compound & symmetry & system & theory & result & measured \\
\hline
Ta5NbN6 & Cm & Ru substituting for Ta (site 4 of 4), 1 in 10 & PBEsol & DOS within ~0.4 eV of E$_F$ 0.231 states/eV per atom & - \\
theta-Al$_2$O$_3$ & - & - & PBEsol & ΔH$_f$ -3.1 eV per atom & Al2O3 (corundum (α), R-3c): formation enthalpy -399.09 kcal/mol, or -3.4612 eV/atom (298 K) \\
GeC$_3$Si$_{12}$ & R3 & - & GFN1-xTB (tight binding) & DOS within ~0.4 eV of E$_F$ 0.238 states/eV per atom; G$_H$ 38.32 GPa; VRH-averaged elastic modulus E 103.2 GPa; maximum zone-centre phonon frequency ω$_{max}$ of the modelled cell 683.6 1/cm; enthalpy of mixing ΔH$_{mix}$ from the R-3 end members GeSi$_3$ and CSi$_3$ 59.02 meV/atom; Voigt-Reuss-Hill Poisson ratio ν$_{VRH}$ 0.346 & - \\
MgSiO$_3$ & Ibam & - & PBEsol & ΔH$_f$ -2.8 eV per atom & MgSiO3 (enstatite, Pbca): formation enthalpy -1549 kJ/mol (298 K) \\